Computed values

[rev-vdW-DF2] free-standing 2H-WSe2 monolayer with an Fe interstitial inside the layer (remark: the same atoms are lower as another defect; not checked against measurements): E_form (neutral, bcc Fe reference) = 3.55 eV